Crystal	Symmetry	Method	Result
CsLiSeO4	P31c	r2SCAN+SOC	SOC-induced valence-band spin splitting 0.00 meV; conduction-band spin splitting 0.00 meV
cubic PdTl2Cl6	Fm-3m, No. 225	r2SCAN+SOC	SOC-induced valence-band spin splitting 0.00 meV; valence-band spin-splitting coefficient α 0.00 eV Å; conduction-band spin splitting 0.00 meV; spin-splitting parameter α of the conduction band 0.00 eV Å
monoclinic NpPaZn2O8	C2/m, No. 12	r2SCAN+SOC	SOC-induced valence-band spin splitting 0.00 meV; valence-band spin-splitting coefficient α 0.00 eV Å; conduction-band spin splitting 0.00 meV; spin-splitting parameter α of the conduction band 0.00 eV Å
triclinic W2U2Cs2O13	P-1, No. 2	r2SCAN+SOC	SOC-induced valence-band spin splitting 0.00 meV; valence-band spin-splitting coefficient α 0.00 eV Å; conduction-band spin splitting 0.00 meV; spin-splitting parameter α of the conduction band 0.00 eV Å
trigonal BaTiP2O8	P-3m1, No. 164	r2SCAN+SOC	SOC-induced valence-band spin splitting 0.00 meV; valence-band spin-splitting coefficient α 0.00 eV Å; conduction-band spin splitting 0.00 meV; spin-splitting parameter α of the conduction band 0.00 eV Å
triclinic C24H12B2N4S4	P-1, No. 2	r2SCAN+SOC	SOC-induced valence-band spin splitting 0.00 meV; valence-band spin-splitting coefficient α 0.00 eV Å; conduction-band spin splitting 0.00 meV; spin-splitting parameter α of the conduction band 0.00 eV Å
triclinic C14H26N2O12Zn	P-1, No. 2	r2SCAN+SOC	SOC-induced valence-band spin splitting 0.00 meV; valence-band spin-splitting coefficient α 0.00 eV Å; conduction-band spin splitting 0.00 meV; spin-splitting parameter α of the conduction band 0.00 eV Å
monoclinic SrSeO3 (strontium selenite)	P2_1/c, No. 14	r2SCAN+SOC	SOC-induced valence-band spin splitting 0.00 meV; valence-band spin-splitting coefficient α 0.00 eV Å; conduction-band spin splitting 0.00 meV; spin-splitting parameter α of the conduction band 0.00 eV Å